With HSE06, we obtain for cubic Cr<sub>3</sub>B<sub>7</sub>O<sub>13</sub>Cl a largest unsigned sphere-projected magnetic moment among chromium sites of 3.17 μB.

Calculations on tetragonal Ag<sub>2</sub>AuSnS<sub>4</sub> (I-42m) with r²SCAN yield a minimum tin–sulfur bond distance d<sub>min</sub> of 2.43 Å, a minimum gold–sulfur bond distance d<sub>min</sub> of 2.48 Å and a minimum silver–sulfur bond distance d<sub>min</sub> of 2.52 Å.

Calculations on trigonal SrCaPd<sub>2</sub>P<sub>2</sub> (P-3m1) with r²SCAN yield an average QTAIM atomic volume of Sr of 18.5 Å³, an average QTAIM atomic volume of Ca of 13.6 Å³, an average QTAIM atomic volume of Pd of 22.8 Å³ and an average QTAIM atomic volume of P of 24.0 Å³.

With r²SCAN, we obtain for monoclinic La<sub>4</sub>RuAl (C2/c) a number of electrons in occupied 5d states per La atom of 2.2, a barycentre of the filled part of the La 5d band referenced to the Fermi energy of -1.50 eV, a number of electrons in occupied 4f states per La atom of 0.2, a barycentre of the filled part of the La 4f band referenced to the Fermi energy of -1.34 eV, a number of electrons in occupied 4d states per Ru atom of 7.3 and a barycentre of the filled part of the Ru 4d band referenced to the Fermi energy of -2.21 eV.

With r²SCAN, we obtain for monoclinic La<sub>8</sub>CoIrPt<sub>2</sub> (P2/m) a calculated E<sub>g</sub> (with SOC) of 0.00 eV.

Calculations on hexagonal C<sub>6</sub>H<sub>6</sub>N<sub>9</sub>Na<sub>3</sub>O<sub>3</sub> (P-62c) with r2SCAN+rVV10 yield a number of electrons in occupied 1s states per H atom of 0.4 and a H 1s-band center vs. VBM (occupied states) of -7.08 eV.

Calculations on monoclinic BaIr<sub>2</sub>Sb<sub>2</sub> (P2<sub>1</sub>/m) with r²SCAN yield a formation energy of -0.6 eV per atom.

With r²SCAN, we obtain for AgSn (P63/mmc) an unscreened Drude ħω_p of 7.76 eV, a lowest principal unscreened plasma frequency of 7.16 eV, a ħω of the lowest plasmon of 5.24 eV, a localized surface plasmon resonance quality factor −ε<sub>1</sub>/ε<sub>2</sub> at 633 nm of 1.9, a solar absorptance at zero transmittance of 17 % and a T<sub>vis</sub> of a 10 nm film of 22 %.

With r2SCAN+rVV10, we obtain for rhombohedral K<sub>3</sub>La<sub>3</sub>SnS<sub>8</sub> (R-3m) a main component V<sub>zz</sub> of the EFG tensor at K of -1.76 ×10²¹ V/m², a (V<sub>xx</sub> − V<sub>yy</sub>)/V<sub>zz</sub> at the K site of 0.09, an unsigned quadrupole coupling constant (QCC) of K of 2.57 MHz, a highest nuclear quadrupole resonance frequency of potassium of 1.29 MHz, a main component V<sub>zz</sub> of the EFG tensor at La of 10.5 ×10²¹ V/m² and a (V<sub>xx</sub> − V<sub>yy</sub>)/V<sub>zz</sub> at the La site of 0.26.

Calculations on MgIn4GeSe8 (R3m) with r2SCAN+rVV10 yield an interband transition threshold of 1.33 eV, a solar absorptance at zero transmittance of 71 %, a T<sub>vis</sub> of a 10 nm film of 55 %, a hyperbolic bandwidth of 0.00 eV and an average interband dielectric loss factor ε″ over the 800–2500 nm band of 0.49.

With r²SCAN, we obtain for tetragonal Pd<sub>2</sub>PtZn (P4/mmm) a small-sphere absorption in water over the 400–700 nm range of 16 μm²/μm³ and a small-sphere absorption in water over the 700–1350 nm range of 4.1 μm²/μm³.

Calculations on orthorhombic Mg<sub>2</sub>Zn<sub>2</sub>In (Cmmm) with r²SCAN yield a real dielectric function ε<sub>1</sub>(633 nm) of -21 and an imaginary permittivity ε″ at 633 nm of 27.

With r²SCAN, we obtain for hexagonal Ir<sub>2</sub>Zn<sub>3</sub>Sn<sub>2</sub> (P6<sub>3</sub>/mmc) a calculated E<sub>g</sub> of 0.0 eV.

With r2SCAN+rVV10, we obtain for Bi2Te3 (Fmm2) an avg. Bader charge (Bi) of 0.78 e and an avg. Bader charge (Te) of -0.52 e.

Calculations on orthorhombic Be<sub>2</sub>B<sub>24</sub>C (C222) with r2SCAN shifted to the HSE06 gap yield a long-wavelength refractive index of 2.82, an ε<sub>∞</sub> of 7.98, a n at 589 nm of 2.95, a birefringence in the long-wavelength limit of 0.080, a birefringence at 589 nm of 0.094 and an Abbe value of 19.

Calculations on tetragonal K<sub>2</sub>TeBr<sub>2</sub>Cl<sub>4</sub> (I4/m) with r2SCAN+rVV10 shifted to the HSE06 gap yield a long-wavelength refractive index of 2.07, an ε<sub>∞</sub> of 4.27, a n at 589 nm of 2.20, a birefringence in the long-wavelength limit of 0.160, a birefringence at 589 nm of 0.246 and an Abbe value of 9.1.